When a neutral selenium vacancy (site 2 of 2) in tetragonal Y4SiSe3 in I4/mmm (32-atom supercell, referenced to the pure elements) is calculated with LDA (remark: doubtful: it includes the strain energy of another functional's geometry), the formation energy E_f is 4.69 eV.
When a neutral germanium vacancy (site 3 of 3) in monoclinic ordered Ge0.75Si0.25 in P21/m (32-atom host supercell, Ge-rich regime) is calculated with vdW-DF-cx (remark: doubtful: it includes the strain energy of another functional's geometry), the formation energy E_f is 1.70 eV.
We ran WC on neutral antisite tungsten on the molybdenum sublattice in tetragonal NbWMo2Si8 in I4/mmm (24-atom supercell, referenced to the pure elements) (remark: doubtful: it includes the strain energy of another functional's geometry) and found that its formation energy E_f is 0.43 eV.
When a neutral molybdenum vacancy in tetragonal MgMo2Si2 in P4/mbm (30-atom supercell, referenced to the pure elements) is calculated with HSE06 (remark: doubtful: it includes the strain energy of another functional's geometry), the formation energy E_f is 2.55 eV.
When neutral antisite rhodium on the tin sublattice in tetragonal Sc5Rh4Sn in P4/mmm (40-atom supercell, referenced to the pure elements) is calculated with SOGGA (remark: doubtful: it includes the strain energy of another functional's geometry), the formation energy E_f is 0.43 eV.
When a neutral Ir vacancy (site 6 of 8) in TaVIr2Ge2 in Pm (48-atom cell, from the pure elements) is calculated with PBEsol, the formation energy E_f is 3.57 eV.
We ran r2SCAN on a neutral In vacancy (site 4 of 4) in In4Ga3As7 in P1 (28-atom cell, from the pure elements) and found that its formation energy E_f is 3.65 eV.
When neutral antisite indium on the gallium sublattice in orthorhombic ordered In0.25Ga0.25Al0.5N in Amm2 (32-atom supercell, referenced to the pure elements) is calculated with PBEsol, the formation energy E_f is 1.15 eV.
We ran mBEEF on neutral interstitial oxygen in trigonal ordered Sn0.0625Si0.4375Ge0.5 in P3m1 (32-atom supercell, referenced to the pure elements) (remark: doubtful: it includes the strain energy of another functional's geometry) and found that its formation energy E_f is -2.41 eV.
When a neutral germanium vacancy in tetragonal Mg2AgGeTe4 in I-42m (32-atom supercell, referenced to the pure elements) is calculated with LDA (remark: doubtful: it includes the strain energy of another functional's geometry), the formation energy E_f is 0.83 eV.
We ran r2SCAN on neutral antisite molybdenum on the selenium sublattice (site 2 of 5) in a sheet of NbMo4SSe9 (30-atom supercell, referenced to the pure elements) and found that its formation energy E_f is 3.96 eV.
When a neutral In-on-Bi antisite in In2BiSbTe4 in P2/m (32-atom cell, from the pure elements) is calculated with SOGGA (remark: doubtful), the formation energy E_f is -0.22 eV.